Calculated properties

crystal  case  method  remark  E_ads of the molecule (negative = bound) [eV]
clean TiN(100)  (ethylcyclopentadienyl)(pyrrolyl)ruthenium adsorbed on a full inhibitor layer of acetic acid (bound by AcOH → C2H3O2* + ½ H2; 5.6 per nm²), less one molecule per cell,, supercell area of 1.78 nm²  rev-vdW-DF2//r²SCAN+rVV10  not checked against measurements; its electronic state is in doubt  -1.09
amorphous HfO2 with 6.7 OH per nm²  HfCl4 adsorbed on a full inhibitor layer of p-toluidine (bound by toluidine + OH* → C7H8N* + H2O; 4.2 per nm²), less one molecule per cell,, 1.19 nm² cell  rev-vdW-DF2//r²SCAN+rVV10  not checked against measurements; includes a rearrangement of the surface; it binds more strongly between the inhibitors; one patch of a glass that a learned potential made  -0.46
bare Co(0001)  dimethylbis(methylcyclopentadienyl)hafnium adsorbed, 1.47 nm² cell  optB88-vdW//r²SCAN+rVV10  not checked against measurements  -1.03
α-cristobalite SiO2(101) with 4.9 Cl per nm²  bis(ethylbenzene)molybdenum adsorbed, 1.63 nm² cell  optB88-vdW//r²SCAN+rVV10  not checked against measurements  -0.88
(2×2) oxygen-covered Ru(0001) surface (¼ ML in threefold hcp sites)  HfCl4 adsorbed on a full inhibitor layer of aniline (bound by aniline → C6H6N* + ½ H2; 4.0 per nm²), supercell area of 1.76 nm²  rev-vdW-DF2//r²SCAN+rVV10  not checked against measurements  -0.32
bare Mo(110)  dicarbonyl(methylcyclopentadienyl)(nitrosyl)molybdenum adsorbed on a full inhibitor layer of aniline (bound by aniline → C6H6N* + ½ H2; 2.6 per nm²), 1.54 nm² cell  optB88-vdW//r²SCAN+rVV10  not checked against measurements  -0.85
amorphous WO3 with 4.1 OH per nm² (a model of tungsten's native oxide), carrying the product of O-H* + Mo(NtBu)2(NMe2)2 → O-Mo(NtBu)2(NMe2)* + HNMe2  H2 adsorbed, supercell area of 1.46 nm²  HSE06-D3(BJ)//r²SCAN+rVV10  not checked against measurements; one patch of a glass that a learned potential made; the precursor's own reaction is doubtful  -0.07
bare NiAl(110)  MoO2Cl2 adsorbed on a full inhibitor layer of butanethiol (bound by BuSH → C4H9S* + ½ H2; 6.5 per nm²), less one molecule per cell,, 0.92 nm² cell  r²SCAN+rVV10  not checked against measurements; it binds more strongly between the inhibitors; the adsorbed precursor is ionized, so this holds only at about one per cell; the reference layer relaxed to a lower form  -0.86
amorphous Al2O3 with 7.2 OH per nm²  bis(acetylacetonato)dioxomolybdenum adsorbed on a full inhibitor layer of bis(dimethylamino)dimethylsilane (bound by SiMe2(NMe2)2 + H* → SiC4H12N* + C2H7N; 1.8 per nm²), 1.11 nm² cell  r²SCAN+rVV10  not checked against measurements; crowded by its periodic images; one patch of a glass that a learned potential made; the slab has a lower form  -0.78
bare Cu(111)  tricarbonyl(trimethylenemethane)ruthenium adsorbed on a full inhibitor layer of isopropanol (bound by iPrOH → C3H7O* + ½ H2; 3.4 per nm²), 1.48 nm² cell  rev-vdW-DF2//r²SCAN+rVV10  not checked against measurements  -0.42
bare W(110)  (cyclopentadienyl)tris(dimethylamido)hafnium adsorbed on a full inhibitor layer of aniline (bound by aniline → C6H6N* + ½ H2; 2.7 per nm²), 1.48 nm² cell  optB88-vdW//r²SCAN+rVV10  not checked against measurements  -1.12
disordered RuO2 layer on Ru(0001), with 3.8 OH per nm² (a model of ruthenium's native oxide), carrying the product of O-H* + MoOCl4 → O-MoOCl3* + HCl  H2 adsorbed, supercell area of 1.57 nm²  RPBE//r²SCAN+rVV10  not checked against measurements; its electronic state is in doubt; one patch of a glass that a learned potential made  0.10
a-Si3N4 with 4.3 NH2/nm² and 4.3 NH/nm²  bis(ethylcyclopentadienyl)ruthenium adsorbed on a full inhibitor layer of octylphosphonic acid (bound by OctPO3H2 + NH2* → PC8H18O3* + NH3; 4.3 per nm²), less one molecule per cell,, supercell area of 1.16 nm²  optB88-vdW//r²SCAN+rVV10  not checked against measurements; one patch of a glass that a learned potential made; the reference layer relaxed to a lower form; the slab has a lower form  -0.86
OH-terminated wz-CoO(0001), 5.7 bridge-bonded OH per nm², a model for cobalt's native oxide  H2 adsorbed on a full inhibitor layer of bis(dimethylamino)dimethylsilane (bound by SiMe2(NMe2)2 + H* → SiC4H12N* + C2H7N; 2.8 per nm²), supercell area of 1.40 nm²  rev-vdW-DF2//r²SCAN+rVV10  r2SCAN+rVV10 missed its lab check on layers' densities and losses; this method nearly closes the oxide's gap  -0.06